gaseous BH2(NHtBu) (name: (tert-butylamino)borane) was studied in binary-encounter-Bethe (BEB) theory on G0W0 levels//ωB97X-D3(BJ) (remark: not checked against measurements), where its total electron-impact ionization cross section at 100 eV equals 16.0 Å², its total electron-impact ionization cross section at 200 eV equals 12.6 Å², its total electron-impact ionization cross section at 500 eV equals 7.36 Å² and its total electron-impact ionization cross section at 1000 eV equals 4.45 Å².
gaseous SiEt4 (name: tetraethylsilane) was studied in binary-encounter-Bethe (BEB) theory on G0W0 levels//ωB97X-D3(BJ) (remark: not checked against measurements), where its total electron-impact ionization cross section at 100 eV equals 27.2 Å², its total electron-impact ionization cross section at 200 eV equals 21.1 Å², its total electron-impact ionization cross section at 500 eV equals 12.1 Å² and its total electron-impact ionization cross section at 1000 eV equals 7.28 Å².
gaseous SnCl3(OSiMe3) (name: trichloro(trimethylsiloxo)tin) was studied in binary-encounter-Bethe (BEB) theory on G0W0 levels//ωB97X-D3(BJ) (remark: not checked against measurements), where its total electron-impact ionization cross section at 100 eV equals 26.2 Å², its total electron-impact ionization cross section at 200 eV equals 20.4 Å², its total electron-impact ionization cross section at 500 eV equals 11.7 Å² and its total electron-impact ionization cross section at 1000 eV equals 7.06 Å².
gaseous TiBr4 (name: titanium tetrabromide) was studied in binary-encounter-Bethe (BEB) theory on G0W0 levels//ωB97X-D3(BJ) (remark: not checked against measurements), where its total electron-impact ionization cross section at 100 eV equals 18.8 Å², its total electron-impact ionization cross section at 200 eV equals 14.2 Å², its total electron-impact ionization cross section at 500 eV equals 8.04 Å² and its total electron-impact ionization cross section at 1000 eV equals 4.80 Å².
gaseous WO2(NH2)2 (name: diamidodioxotungsten) was studied in binary-encounter-Bethe (BEB) theory on G0W0 levels//ωB97X-D3(BJ) (remark: not checked against measurements), where its total electron-impact ionization cross section at 100 eV equals 13.2 Å², its total electron-impact ionization cross section at 200 eV equals 11.0 Å², its total electron-impact ionization cross section at 500 eV equals 6.71 Å² and its total electron-impact ionization cross section at 1000 eV equals 4.14 Å².
gaseous CoCl2 (name: cobalt dichloride) was studied in binary-encounter-Bethe (BEB) theory on G0W0 levels//ωB97X-D3(BJ) (remark: not checked against measurements), where its total electron-impact ionization cross section at 100 eV equals 9.55 Å², its total electron-impact ionization cross section at 200 eV equals 7.89 Å², its total electron-impact ionization cross section at 500 eV equals 4.89 Å² and its total electron-impact ionization cross section at 1000 eV equals 3.05 Å².
gaseous CF3CH2 (name: 2,2,2-trifluoroethyl radical) was studied in binary-encounter-Bethe (BEB) theory on G0W0 levels//ωB97X-D3(BJ) (remark: not checked against measurements), where its total electron-impact ionization cross section at 100 eV equals 7.44 Å², its total electron-impact ionization cross section at 200 eV equals 6.70 Å², its total electron-impact ionization cross section at 500 eV equals 4.36 Å² and its total electron-impact ionization cross section at 1000 eV equals 2.76 Å².
Within binary-encounter-Bethe (BEB) theory on G0W0 levels//ωB97X-D3(BJ), gaseous SiH3Me (name: methylsilane) (remark: not checked against measurements) is found to have a total electron-impact ionization cross section at 100 eV of 7.30 Å², a total electron-impact ionization cross section at 200 eV of 5.52 Å², a total electron-impact ionization cross section at 500 eV of 3.11 Å² and a total electron-impact ionization cross section at 1000 eV of 1.85 Å².
Within binary-encounter-Bethe (BEB) theory on G0W0 levels//ωB97X-D3(BJ), gaseous Hf(vinyl)Cl3 (name: trichloro(vinyl)hafnium) (remark: not checked against measurements) is found to have a total electron-impact ionization cross section at 100 eV of 18.5 Å², a total electron-impact ionization cross section at 200 eV of 14.4 Å², a total electron-impact ionization cross section at 500 eV of 8.28 Å² and a total electron-impact ionization cross section at 1000 eV of 4.98 Å².
gaseous AlH2(OSiMe3) (name: dihydrido(trimethylsiloxo)aluminium) was studied in binary-encounter-Bethe (BEB) theory on G0W0 levels//ωB97X-D3(BJ) (remark: not checked against measurements), where its total electron-impact ionization cross section at 100 eV equals 17.5 Å², its total electron-impact ionization cross section at 200 eV equals 13.6 Å², its total electron-impact ionization cross section at 500 eV equals 7.82 Å² and its total electron-impact ionization cross section at 1000 eV equals 4.70 Å².
gaseous Zn(NCO)2 (name: bis(isocyanato)zinc) was studied in binary-encounter-Bethe (BEB) theory on G0W0 levels//ωB97X-D3(BJ) (remark: not checked against measurements), where its total electron-impact ionization cross section at 100 eV equals 11.7 Å², its total electron-impact ionization cross section at 200 eV equals 10.4 Å², its total electron-impact ionization cross section at 500 eV equals 6.80 Å² and its total electron-impact ionization cross section at 1000 eV equals 4.35 Å².
gaseous SF4Br (name: bromotetrafluorosulfur) was studied in binary-encounter-Bethe (BEB) theory on G0W0 levels//ωB97X-D3(BJ) (remark: not checked against measurements; a species has a lower, rearranged form), where its total electron-impact ionization cross section at 100 eV equals 11.1 Å², its total electron-impact ionization cross section at 200 eV equals 9.67 Å², its total electron-impact ionization cross section at 500 eV equals 6.15 Å² and its total electron-impact ionization cross section at 1000 eV equals 3.86 Å².
gaseous ScCl2(OEt) (name: dichloro(ethoxo)scandium) was studied in binary-encounter-Bethe (BEB) theory on G0W0 levels//ωB97X-D3(BJ) (remark: not checked against measurements), where its total electron-impact ionization cross section at 100 eV equals 17.4 Å², its total electron-impact ionization cross section at 200 eV equals 13.8 Å², its total electron-impact ionization cross section at 500 eV equals 8.07 Å² and its total electron-impact ionization cross section at 1000 eV equals 4.89 Å².
gaseous Ge(OH)2 (name: dihydroxogermanium) was studied in binary-encounter-Bethe (BEB) theory on G0W0 levels//ωB97X-D3(BJ) (remark: not checked against measurements), where its total electron-impact ionization cross section at 100 eV equals 7.25 Å², its total electron-impact ionization cross section at 200 eV equals 5.93 Å², its total electron-impact ionization cross section at 500 eV equals 3.57 Å² and its total electron-impact ionization cross section at 1000 eV equals 2.19 Å².
gaseous AlF2I (name: difluoroiodoaluminium) was studied in binary-encounter-Bethe (BEB) theory on G0W0 levels//ωB97X-D3(BJ) (remark: not checked against measurements), where its total electron-impact ionization cross section at 100 eV equals 9.11 Å², its total electron-impact ionization cross section at 200 eV equals 7.33 Å², its total electron-impact ionization cross section at 500 eV equals 4.40 Å² and its total electron-impact ionization cross section at 1000 eV equals 2.70 Å².
Within binary-encounter-Bethe (BEB) theory on G0W0 levels//ωB97X-D3(BJ), gaseous NbCl5(NMe3) (name: pentachloro(trimethylamine)niobium) (remark: not checked against measurements) is found to have a total electron-impact ionization cross section at 100 eV of 32.2 Å², a total electron-impact ionization cross section at 200 eV of 25.1 Å², a total electron-impact ionization cross section at 500 eV of 14.5 Å² and a total electron-impact ionization cross section at 1000 eV of 8.69 Å².
Within binary-encounter-Bethe (BEB) theory on G0W0 levels//ωB97X-D3(BJ), gaseous GaBr3 (name: gallium tribromide) (remark: not checked against measurements) is found to have a total electron-impact ionization cross section at 100 eV of 14.0 Å², a total electron-impact ionization cross section at 200 eV of 10.8 Å², a total electron-impact ionization cross section at 500 eV of 6.34 Å² and a total electron-impact ionization cross section at 1000 eV of 3.88 Å².
Within binary-encounter-Bethe (BEB) theory on G0W0 levels//ωB97X-D3(BJ), gaseous Zr(CF3)(OMe)3 (name: trimethoxo(trifluoromethyl)zirconium) (remark: not checked against measurements) is found to have a total electron-impact ionization cross section at 100 eV of 23.9 Å², a total electron-impact ionization cross section at 200 eV of 20.3 Å², a total electron-impact ionization cross section at 500 eV of 12.6 Å² and a total electron-impact ionization cross section at 1000 eV of 7.81 Å².
gaseous InHMeCl (name: chlorohydrido(methyl)indium) was studied in binary-encounter-Bethe (BEB) theory on G0W0 levels//ωB97X-D3(BJ) (remark: not checked against measurements), where its total electron-impact ionization cross section at 100 eV equals 11.1 Å², its total electron-impact ionization cross section at 200 eV equals 8.88 Å², its total electron-impact ionization cross section at 500 eV equals 5.30 Å² and its total electron-impact ionization cross section at 1000 eV equals 3.25 Å².
gaseous SnH2Me2 (name: dihydridodimethyltin) was studied in binary-encounter-Bethe (BEB) theory on G0W0 levels//ωB97X-D3(BJ) (remark: not checked against measurements), where its total electron-impact ionization cross section at 100 eV equals 10.8 Å², its total electron-impact ionization cross section at 200 eV equals 8.17 Å², its total electron-impact ionization cross section at 500 eV equals 4.60 Å² and its total electron-impact ionization cross section at 1000 eV equals 2.74 Å².
Within binary-encounter-Bethe (BEB) theory on G0W0 levels//ωB97X-D3(BJ), gaseous c-C4H7F (name: fluorocyclobutane) (remark: not checked against measurements) is found to have a total electron-impact ionization cross section at 100 eV of 11.2 Å², a total electron-impact ionization cross section at 200 eV of 9.22 Å², a total electron-impact ionization cross section at 500 eV of 5.56 Å² and a total electron-impact ionization cross section at 1000 eV of 3.41 Å².